First-principles data

| Formula | Space group | Theory | Result |
|---|---|---|---|
| tetragonal CuPt$_{4}$Ir$_{2}$Mn$_{4}$Li | P4/mmm | r²SCAN | ρ 14.44 g/cm³; energy above the lowest-energy combination of other phases 183 meV atom⁻¹; cohesive energy of the solid 5.00 eV atom⁻¹; density of states at the Fermi level 0.54 per eV per atom |
| tetragonal FeCuO$_{2}$ | I$\bar{4}$2d | r2SCAN+U | maximum altermagnetic spin splitting 0.16 eV; average altermagnetic spin splitting 0.025 eV; energy of the lowest non-altermagnetic order relative to the lowest altermagnetic order 37.1 meV per magnetic atom |
| Ga2Te | C2/m | r2SCAN+rVV10 | formation energy -0.2 eV atom⁻¹ |
| FeInIrS5 | P3m1 | r2SCAN+rVV10 | cell volume per atom 19 Å³/atom |